thermal ALD of Cu on Cu(111) from Cu(P(CH3)3)(acac), then NH3, then H2 (doses: 10 Pa for 2 s then 100 Pa for 10 s then 100 Pa for 10 s, with 5 s purges, acac: acetylacetonate) was studied in a mean-field microkinetic model on r2SCAN+rVV10//rev-vdW-DF2 (worse than guessing on published processes) (remark: this model missed its lab check; the model has no sink for the precursor's carbon, so any that stays limits growth; unlimited, CVD-like growth from an endless supply of gas, with solid C favoured), where its net growth per cycle of copper at a deposition temperature of 200 °C equals 55000 atoms/nm², its net growth per cycle of copper at a deposition temperature of 300 °C equals 9000 atoms/nm² and its net growth per cycle of copper at a deposition temperature of 400 °C equals 70 atoms/nm².